formula & system & functional & remark & ΔE_f (charge 0) [eV] \\
\hline
absorbed moisture (a single H2O, molecular or as two -OH groups) in amorphous indium-gallium-zinc oxide with a metal atom ratio of 1:1:4 & at a site beside a void where it rests at charge 0 as two hydroxyls, with O bonded to Zn at 2.06 Å, Zn at 2.07 Å, Zn at 2.14 Å, and O bonded to Ga at 2.02 Å, Zn at 2.03 Å, Zn at 2.24 Å, Fermi level at the conduction band minimum, against water vapour & HSE06 & a learned potential made the glass; not checked against measurements, and a related check on crystals missed; without dispersion; one site in one model & -0.93 \\